## L21 Co2MnSb
DFT (PBEsol) results
net magnetic moment μ: 1.49 Bohr magnetons per atom

## NbMoS4 (P2/m)
DFT (LDA) results
formation energy per atom: -1.08 eV atom⁻¹